When PdFr3H5 (No. 127) is calculated with r2SCAN, the mn* parallel to the (001) plane is 0.92 m0 and the me*[001] is 0.68 m0.